DFT results

At the DFT (PBEsol) level, HfNiGe2 in Pmn21, No. 31 shows a lattice parameter along the a axis of 3.877 angstrom, a lattice constant b of 5.974 angstrom, a lattice constant c of 5.400 angstrom, a calculated density of 10.15 g/cm³, an average nearest-neighbour interatomic distance of 2.465 angstrom and a shortest interatomic distance of 2.390 angstrom.

At the DFT (PBEsol) level, LaYNb2O8 in C2, No. 5 shows a lattice parameter along the a axis of 7.112 angstrom, a lattice constant b of 11.15 angstrom, a lattice constant c of 5.107 angstrom and a β angle of the conventional unit cell of 130.6 deg.

According to DFT (PBEsol), Ga substituting for Sn in MgAg2SnS4 in I-4 (1 in 4) has a lattice parameter along the a axis of 5.726 angstrom, a lattice constant c of 11.12 angstrom, an average of the 4 shortest interatomic distances from the doping site of 2.282 angstrom and a change in average atomic volume of -1.729 %.

According to DFT (PBE), a two-dimensional structure of SnO has a lattice parameter along the a axis of 3.849 angstrom and a thickness t measured between outermost atomic centres of 2.359 angstrom.